First-principles data

Crystal, Symmetry, Theory, Volume per atom [Å3/atom]
Ti-W-Mn compound Ti2WMn3, "P4/mmm, no. 123", r2SCAN meta-GGA, 13